Computed values

Calculations on Pb₂SeS (R3̄m) (temperature: 900, bands: hse06, carriers: electrons, doping: 19) with AMSET without the carriers' screening of phonons (r2SCAN's bands fitted to HSE06's, with spin-orbit coupling) yield a mobility of electrons at 900 K by AMSET of 75 cm²/(V s), a mobility of electrons at 900 K by AMSET along the second-best axis of 76 cm²/(V s), a share of polar phonons in the pure crystal's scattering of electrons at 900 K of 98 %, a rate at which polar phonons scatter electrons in the pure crystal at 900 K of 153.3 per ps, a mobility with 10¹⁹ electrons per cm³ at 900 K by AMSET of 71 cm²/(V s) and a conductivity with 10¹⁹ electrons per cm³ at 900 K by AMSET of 141 S/cm.
Calculations on Pd₃SnO₈ (Pmn2₁) with AMSET without the carriers' screening of phonons (r2SCAN's bands fitted to HSE06's, with spin-orbit coupling) yield a mobility of electrons at 900 K by AMSET of 3 cm²/(V s), a peak power factor with electrons at 900 K by AMSET of 21.5 μW/(cm K²), a Seebeck coefficient with 10¹⁹ electrons per cm³ at 900 K by AMSET of -615 μV/K, a peak figure of merit with electrons at 900 K for an assumed lattice of 1.17, a mobility of electrons at 900 K by AMSET along the second-best axis of 2 cm²/(V s) and a rate at which polar phonons scatter electrons in the pure crystal at 900 K of 131.2 per ps.
Calculations on Ag2ZnO2 (P41212) (temperature: 900, bands: hse06, carriers: electrons, doping: 19) with AMSET without the carriers' screening of phonons (r2SCAN's bands fitted to HSE06's, with spin-orbit coupling) yield a mobility of electrons at 900 K by AMSET of 17 cm²/(V s), a mobility of electrons at 900 K by AMSET along the second-best axis of 14 cm²/(V s), a share of polar phonons in the pure crystal's scattering of electrons at 900 K of 97 %, a rate at which polar phonons scatter electrons in the pure crystal at 900 K of 192.4 per ps, a mobility with 10¹⁹ electrons per cm³ at 900 K by AMSET of 15 cm²/(V s) and a conductivity with 10¹⁹ electrons per cm³ at 900 K by AMSET of 24 S/cm.
With AMSET, without screening, in r2SCAN with spin-orbit coupling, we obtain for Hf4Zr6Co9AuSn2Bi8 (P-4) (temperature: 900, carriers: electrons, doping: 19) a mobility of electrons at 900 K by AMSET of 6 cm²/(V s), a Seebeck coefficient with 10¹⁹ electrons per cm³ at 900 K by AMSET of -584 μV/K and a peak power factor with electrons at 900 K by AMSET of 33.2 μW/(cm K²).
Calculations on Cu₃TaTe₄ (P4̄3m) (temperature: 900, bands: hse06, carriers: electrons, doping: 19) with AMSET without the carriers' screening of phonons (r2SCAN's bands fitted to HSE06's, with spin-orbit coupling) yield a mobility of electrons at 900 K by AMSET of 24 cm²/(V s), a mobility of electrons at 900 K by AMSET along the second-best axis of 24 cm²/(V s), a share of polar phonons in the pure crystal's scattering of electrons at 900 K of 75 %, a rate at which polar phonons scatter electrons in the pure crystal at 900 K of 36.2 per ps, a mobility with 10¹⁹ electrons per cm³ at 900 K by AMSET of 16 cm²/(V s) and a conductivity with 10¹⁹ electrons per cm³ at 900 K by AMSET of 26 S/cm.
Calculations on 2H-BaNiO3 (P63/mmc) (temperature: 900, bands: hse06, carriers: electrons, doping: 19) with AMSET without the carriers' screening of phonons (r2SCAN's bands fitted to HSE06's, with spin-orbit coupling) yield a mobility of electrons at 900 K by AMSET of 0.0 cm²/(V s), a mobility of electrons at 900 K by AMSET along the second-best axis of 0.0 cm²/(V s), a share of polar phonons in the pure crystal's scattering of electrons at 900 K of 99 %, a rate at which polar phonons scatter electrons in the pure crystal at 900 K of 1551.6 per ps, a mobility with 10¹⁹ electrons per cm³ at 900 K by AMSET of 0.0 cm²/(V s) and a conductivity with 10¹⁹ electrons per cm³ at 900 K by AMSET of 0.00 S/cm.
Calculations on Th₂Ni₂InBi (I4̄2d) (temperature: 900, bands: hse06, carriers: electrons, doping: 19) with AMSET without the carriers' screening of phonons (r2SCAN's bands fitted to HSE06's, with spin-orbit coupling) yield a mobility of electrons at 900 K by AMSET of 129 cm²/(V s), a mobility of electrons at 900 K by AMSET along the second-best axis of 122 cm²/(V s), a share of polar phonons in the pure crystal's scattering of electrons at 900 K of 95 %, a rate at which polar phonons scatter electrons in the pure crystal at 900 K of 26.4 per ps, a mobility with 10¹⁹ electrons per cm³ at 900 K by AMSET of 125 cm²/(V s) and a conductivity with 10¹⁹ electrons per cm³ at 900 K by AMSET of 2317 S/cm.
Calculations on MgTe (R-3m) (temperature: 900, bands: hse06, carriers: electrons, doping: 19) with AMSET without the carriers' screening of phonons (r2SCAN's bands fitted to HSE06's, with spin-orbit coupling) yield a mobility of electrons at 900 K by AMSET of 12 cm²/(V s), a mobility of electrons at 900 K by AMSET along the second-best axis of 15 cm²/(V s), a share of polar phonons in the pure crystal's scattering of electrons at 900 K of 96 %, a rate at which polar phonons scatter electrons in the pure crystal at 900 K of 333.8 per ps, a mobility with 10¹⁹ electrons per cm³ at 900 K by AMSET of 11 cm²/(V s) and a conductivity with 10¹⁹ electrons per cm³ at 900 K by AMSET of 18 S/cm.
Calculations on HgZnSe₂ (Pna2₁) (temperature: 900, bands: hse06, carriers: electrons, doping: 19) with AMSET without the carriers' screening of phonons (r2SCAN's bands fitted to HSE06's, with spin-orbit coupling) yield a mobility of electrons at 900 K by AMSET of 129 cm²/(V s), a mobility of electrons at 900 K by AMSET along the second-best axis of 127 cm²/(V s), a share of polar phonons in the pure crystal's scattering of electrons at 900 K of 96 %, a rate at which polar phonons scatter electrons in the pure crystal at 900 K of 120.5 per ps, a mobility with 10¹⁹ electrons per cm³ at 900 K by AMSET of 103 cm²/(V s) and a conductivity with 10¹⁹ electrons per cm³ at 900 K by AMSET of 166 S/cm.
With AMSET without the carriers' screening of phonons (r2SCAN's bands fitted to HSE06's, with spin-orbit coupling), we obtain for Mg₃V₂O₈ (R3̄m) a mobility of electrons at 900 K by AMSET of 0.0 cm²/(V s), a peak power factor with electrons at 900 K by AMSET of 1.2 μW/(cm K²), a Seebeck coefficient with 10¹⁹ electrons per cm³ at 900 K by AMSET of -676 μV/K, a peak figure of merit with electrons at 900 K for an assumed lattice of 0.11, a mobility of electrons at 900 K by AMSET along the second-best axis of 0.0 cm²/(V s) and a rate at which polar phonons scatter electrons in the pure crystal at 900 K of 868.4 per ps.
With AMSET without the carriers' screening of phonons (r2SCAN's bands fitted to HSE06's, with spin-orbit coupling), we obtain for Ru₂HfSi (Fm3̄m) (temperature: 900, bands: hse06, carriers: electrons, doping: 19) a mobility of electrons at 900 K by AMSET of 14 cm²/(V s), a mobility of electrons at 900 K by AMSET along the second-best axis of 14 cm²/(V s), a share of polar phonons in the pure crystal's scattering of electrons at 900 K of 82 %, a rate at which polar phonons scatter electrons in the pure crystal at 900 K of 112.3 per ps, a mobility with 10¹⁹ electrons per cm³ at 900 K by AMSET of 13 cm²/(V s) and a conductivity with 10¹⁹ electrons per cm³ at 900 K by AMSET of 23 S/cm.
Calculations on Sr₂BiI (Fd3̄m) (temperature: 900, bands: hse06, carriers: electrons, doping: 19) with AMSET without the carriers' screening of phonons (r2SCAN's bands fitted to HSE06's, with spin-orbit coupling) yield a mobility of electrons at 900 K by AMSET of 11 cm²/(V s), a mobility of electrons at 900 K by AMSET along the second-best axis of 11 cm²/(V s), a share of polar phonons in the pure crystal's scattering of electrons at 900 K of 97 %, a rate at which polar phonons scatter electrons in the pure crystal at 900 K of 362.7 per ps, a mobility with 10¹⁹ electrons per cm³ at 900 K by AMSET of 10 cm²/(V s) and a conductivity with 10¹⁹ electrons per cm³ at 900 K by AMSET of 16 S/cm.